HfBiCa₂O₆ (R3); r2SCAN; vibrational free energy at 50 K: 54 meV per atom; vibrational free energy at 100 K: 52 meV per atom; vibrational free energy at 200 K: 41 meV per atom; vibrational free energy at 298 K: 22 meV per atom; vibrational free energy at 600 K: -75 meV per atom; vibrational free energy at 1000 K: -262 meV per atom
PrCuS2 (P21/c); r2SCAN; vibrational free energy at 50 K: 32 meV per atom; vibrational free energy at 100 K: 28 meV per atom; vibrational free energy at 200 K: 8 meV per atom; vibrational free energy at 298 K: -22 meV per atom; vibrational free energy at 600 K: -156 meV per atom; vibrational free energy at 1000 K: -394 meV per atom
Ga₃PdSr (Cmcm); r2SCAN; vibrational free energy at 50 K: 24 meV per atom; vibrational free energy at 100 K: 19 meV per atom; vibrational free energy at 200 K: -4 meV per atom; vibrational free energy at 298 K: -39 meV per atom; vibrational free energy at 600 K: -188 meV per atom; vibrational free energy at 1000 K: -447 meV per atom
Al₂Zn₃Se₆ (R3); r2SCAN; vibrational free energy at 50 K: 33 meV per atom; vibrational free energy at 100 K: 28 meV per atom; vibrational free energy at 200 K: 8 meV per atom; vibrational free energy at 298 K: -22 meV per atom; vibrational free energy at 600 K: -157 meV per atom; vibrational free energy at 1000 K: -396 meV per atom